| Compound | Symmetry | System | Method | Density of states within about 0.4 eV of the Fermi energy [states/eV per atom] |
|---|---|---|---|---|
| monoclinic TaNb₃C₂N₂ | #6 | - | PBE | 0.482 |
| fcc Pt | - | point defect Ni_Pt, 3.7% Ni doping | LDA | 1.587 |